{"compound": "cubic CaH4MgNi", "space_group": "P2_13, #198", "method": "r2SCAN", "high-frequency relative permittivity": 6.48, "phonon contribution to the static permittivity": 17.0, "optical index n": 2.55, "linear birefringence": 0.000, "normal-incidence reflectivity from ε_∞": 0.190, "electronic polarizability volume [Å³ per formula unit]": 11.6}
{"compound": "cubic BrMoS", "space_group": "F-43m, #216", "method": "r2SCAN", "high-frequency relative permittivity": 7.53, "phonon contribution to the static permittivity": 0.70, "optical index n": 2.74, "linear birefringence": 0.000, "normal-incidence reflectivity from ε_∞": 0.217, "electronic polarizability volume [Å³ per formula unit]": 10.3}
{"compound": "Zn2V3O8", "space_group": "P1", "method": "HSE06", "high-frequency relative permittivity": 4.84, "optical index n": 2.20, "linear birefringence": 0.386, "normal-incidence reflectivity from ε_∞": 0.141, "electronic polarizability volume [Å³ per formula unit]": 18.9}
{"compound": "triclinic Al2BaS6Si", "space_group": "P1, #1", "method": "r2SCAN", "high-frequency relative permittivity": 4.65, "phonon contribution to the static permittivity": 6.98, "optical index n": 2.16, "linear birefringence": 0.052, "normal-incidence reflectivity from ε_∞": 0.134, "electronic polarizability volume [Å³ per formula unit]": 30.3}